First-principles data

DFT (r2SCAN) gives Y2CuAgO4 [P-3m1] (2 + 2 superlattice) an average electron effective mass of 1.19 m_e. DFT (r2SCAN) gives Bi$_2$HgNa$_2$Sr$_2$Zn [P-4m2] (m/n superlattice, m = 1, n = 1) an average electron effective mass of 0.21 m_e. DFT (r2SCAN) gives hexagonal La$_2$O$_3$ an average electron effective mass of 1.34 m_e. r²SCAN+D4 gives α-AgGaO2 [R-3m] an average electron effective mass of 0.35 m_e. hybrid DFT (HSE06) predicts that Gd2VAsO8 [I-4m2] (1 + 1 superlattice) has an average electron effective mass of 1.78 m_e. DFT (LDA) gives KAgBr$_2$ (potassium silver bromide) [P4/mmm] (m/n superlattice, m = 1, n = 1) an average electron effective mass of 0.22 m_e. DFT (r2SCAN) gives NaTaO$_3$ (sodium tantalum oxide) [R3c] an average electron effective mass of 0.58 m_e. MS2 predicts that Pt$_3$Rb$_2$S$_2$Se$_2$ [Cmmm] (m/n superlattice, m = 2, n = 2) has an average electron effective mass of 0.83 m_e. DFT (r2SCAN) gives B$_2$C$_2$LiNa [P-3m1] (m/n superlattice, m = 1, n = 1) an average electron effective mass of 0.44 m_e. rSCAN gives SrLi$_2$O$_2$ (strontium lithium oxide) [I4$_1$/amd] an average electron effective mass of 0.47 m_e. HISS gives wolframite-type MnO$_4$W (remark: not the ground state) an average electron effective mass of 2.10 m_e. DFT-PBEsol gives Li$_2$RbSeTeTl [Pm] (m/n superlattice, m = 4, n = 4) an average electron effective mass of 0.48 m_e. rev-vdW-DF2 predicts that PNCl2 [Cmc21] has an average electron effective mass of 1.89 m_e. DFT-PBEsol predicts that Al$_2$GaInP$_2$Sb$_2$ [P1] (remark: doubtful) has an average electron effective mass of 0.18 m_e. SCAN+rVV10 predicts that rutile-type O$_2$Zr [P4$_2$/mnm] (remark: doubtful) has an average electron effective mass of 0.79 m_e. DFT (r2SCAN) gives RbKAgP (rubidium potassium silver phosphide) [Ama2] an average electron effective mass of 0.42 m_e. OFR2 predicts that Ag2AlGaO4 [P-6m2] (2 + 2 superlattice) has an average electron effective mass of 0.44 m_e. DFT-PBEsol gives TiO2 [I41/amd] an average electron effective mass of 0.92 m_e. Experimentally, TiO2 (anatase, I41/amd) has an electron mass of 1 m_e (single crystal). DFT-PBEsol predicts that 3R-AgAlO$_2$ has an average electron effective mass of 0.50 m_e. AM05 gives Ga$_2$SSe$_2$ [I4$_1$md] an average electron effective mass of 0.21 m_e. DFT (r2SCAN) predicts that MgAs2 [I4122] has an average electron effective mass of 0.16 m_e. MVS gives CaPbTl2Se2Br2 [R3m] (1 + 1 superlattice) an average electron effective mass of 0.51 m_e. DFT (r2SCAN) predicts that Fr$_2$PtH$_2$ (francium platinum hydride) [I4/mmm] has an average electron effective mass of 0.34 m_e. LMBJ gives perovskite-type NbO$_3$Rb [Amm2] an average electron effective mass of 0.81 m_e. DFT (r2SCAN) gives InAlSe$_3$ (indium aluminum selenide) [R3m] an average electron effective mass of 0.17 m_e. DFT (r2SCAN) predicts that the Li-Nb-Fe-Sn compound LiNbFeSn [F-43m] has an average electron effective mass of 0.43 m_e. HSE06+D3 gives HfTiS$_4$ (hafnium titanium sulfide) [P-3m1] (m/n superlattice, m = 4, n = 4) an average electron effective mass of 0.93 m_e. LDA+U predicts that GaVO$_4$ (gallium vanadium oxide) [I-4] has an average electron effective mass of 2.73 m_e. DFT (LDA) predicts that LiLuPdSi (lithium lutetium palladium silicide) [F-43m] has an average electron effective mass of 0.43 m_e. DFT-PBEsol predicts that K2Na2PoTe [P4mm] (1 + 1 superlattice) has an average electron effective mass of 0.18 m_e. TPSS gives CsKBa2Sb2 [P-3m1] (1 + 1 superlattice) an average electron effective mass of 0.35 m_e. hybrid DFT (HSE06) gives BiCs$_2$S$_4$Sb [R3m] (m/n superlattice, m = 2, n = 2) an average electron effective mass of 0.27 m_e.